Q: What does rev-vdW-DF2 give for the reaction H2* → 2 H* on Al-terminated γ-TiAl(110) precovered with 4.4 N(CH3)2 per nm² (1.37 nm² cell) (remark: this method missed its lab check on clean surfaces' barriers; the saddle is mainly another motion than the bond's breaking; it binds differently on the clean surface)?
A: The ΔΔE_TS (covered − clean, each vs. gas phase) is -0.31 eV.

Q: What does HSE06 on r2SCAN geometries give for an O atom (bonded to 1 In and 2 Zn at 1.87 to 2.05 Å) in amorphous In-Zn-O with In:Zn = 2:1 (pristine, quenched model 6) (remark: such values missed their lab check; a learned potential made the glass)?
A: The ¹⁷O quadrupolar coupling constant C_Q is -4.87 MHz.

Q: What does r2SCAN meta-GGA give for Mo3Si [Pm-3n] (Cr3Si-type, (001)[010] shear, other stress components relaxed)?
A: The volumetric strain at a shear strain of 21% is 1.8 %, the volumetric strain at a shear strain of 24.5% is 2.4 % and the volumetric strain at a shear strain of 28% is 3.2 %.

Q: What does optB88-vdW//rev-vdW-DF2 give for the reaction NbCl5* → NbCl4* + Cl* on Si-terminated NbSi2(10-12) precovered with 13.7 Si per nm² (1.53 nm² cell) (remark: the same calculation in rev-vdW-DF2 missed its lab check on clean surfaces' barriers; a ligand has nearly left the adsorbed molecule; the layer has a lower arrangement that the search missed; the surface itself rearranges)?
A: The reaction barrier measured from the adsorbed reactant is 0.06 eV.

Q: What does r2SCAN+rVV10 give for Ni(111) with adsorbed N2O and no other surface species or termination layer (coverage 1.20 per nm², reacted: split into N2 (on Ni) and O (on Ni), 1 N-O bond opened) (remark: this method missed its lab check; other products may be lower)?
A: The reaction energy for chemisorption from the gas, with reaction at the surface (negative = exothermic) is -3.65 eV.

Q: What does LAK on r2SCAN geometries give for an O atom (bonded to 1 In and 2 Ga; 3.80 Å from the defect) at an O vacancy holding one H (charge -1; as H on metal; the missing O was bonded to 1 In and 2 Ga; nearest metals Ga at 1.8 Å, In at 2.1 Å, Ga at 2.1 Å, Ga at 3.4 Å and Ga at 3.6 Å) in amorphous In-Ga oxide (In:Ga = 1:5) (remark: such values missed their lab check; a learned potential made the glass; metals trap two of the electrons, and in HSE06 such forms are almost never as stable as charge +1)?
A: The ¹⁷O quadrupolar coupling constant C_Q is 4.99 MHz.

Task: estimate the r2SCAN meta-GGA result for an O atom (neighbours Ga at 1.86 Å (which has 5 O), Ga at 1.93 Å (5 O), In at 2.44 Å (6 O); 2.87 Å from the defect) at an O vacancy (charge +2; the missing O was bonded to 1 In and 2 Ga; nearest metals Ga at 2.1 Å, Ga at 2.4 Å, Ga at 2.8 Å, In at 3.2 Å and Ga at 3.4 Å) in amorphous In-Ga-O with In:Ga = 1:2 (remark: not checked against measurements; a learned potential made the glass; includes a lasting rearrangement of the glass; without the cell's charged background, about 0.2 eV higher per unit of positive charge; with the core hole its sign may differ).
Answer: initial-state contribution to the O 1s binding energy shift from the average over O atoms in the defect-free film -0.42 eV and initial-state chemical shift of the O 1s XPS binding energy from the same atom's defect-free value -0.36 eV

Q: What does ωB97M-V/C-PCM//B3LYP-D4 give for the oxidative attack of Br2 on the Zn–Se bond of the Zn(OH)(H2O)2–SeH cluster model of ZnSe in water (1 M etchant, +3 explicit H2O, multi-step oxidation) (remark: this method missed its lab check; includes the metal's uptake of water; the metal may hold too few waters)?
A: The ΔGRC relative to isolated reactants (T = 25 °C) is -7.4 kJ mol⁻¹, the Gibbs free energy change at 25 °C from the separated reactants to transition state 1 (Se-Br bond-forming step) is -4.3 kJ mol⁻¹, the G_INT − ΣG(isolated reactants) at 25 °C for the intact-bond intermediate with nothing new on the metal apart from water is -54.9 kJ mol⁻¹ and the relative free energy of the product complex (PC) at 25 °C, with the sum of the isolated reactants set to zero is -130.7 kJ mol⁻¹.

Task: estimate the r2SCAN ΔSCF result for Ge on Y's site next to Si on Y's site in cubic Y2O3 [Ia-3] (charge 0, on the Y site with 6 O at 2.25 to 2.33 Å and the Y site with 6 O at 2.28 Å, atom: Si with 4 O at 1.65 to 1.69 Å, part of the defect) (remark: such values missed their lab check; the frozen core may make Si's shifts 10 to 20% too large).
Answer: Si 2p BE shift referenced to the silicon-on-yttrium defect with charge +1 -0.45 eV, initial-state Si 2p binding-energy shift with respect to the Si_Y defect with charge +1 -0.46 eV and final-state contribution to the Si 2p core-level shift relative to Si on the Y site in charge state +1 0.01 eV

Task: estimate the DD-r2SCAN result for Y on Hf's site next to a vacancy of O in HfO2 [Pca21] (in its lowest form at each charge) (remark: the supercell may bias an open shell's anisotropy; not checked against measurements).
Answer: algebraically smallest eigenvalue of Pij, the elastic dipole tensor, in the 0 charge state (positive if the crystal expands) 4.7 eV, median of the three elastic dipole tensor eigenvalues for the defect with charge 0 (positive when the crystal tends to expand) 5.7 eV and highest principal component of the elastic dipole tensor, P_max (charge state 0, positive for expansion of the host) 8.3 eV

Q: What does r2SCAN+rVV10 give for a Ge dangling bond (backed by two O and one Ge) near the interface of GeO2 on Ge(001) (model 2) (1.1 Å into the amorphous GeO2 from interface 1, total charge 0, reaction: Ge-H + H2O → Ge-OH + H2) (remark: one path at one site in one model; an end point may not be fully relaxed; not checked against measurements)?
A: The forward energy barrier is 1.60 eV, the Ea,rev is 1.27 eV and the reaction energy ΔEr (EFS − EIS) is 0.32 eV.

Q: What does RPBE give for diffusion of the pair of substitutional Si and a vacancy on Ti sites along the Σ5 (001) twist grain boundary in rock-salt TiN (remark: not checked against measurements)?
A: The ΔE_seg (reference: same defect in bulk TiN, negative = segregation favored) is -2.00 eV.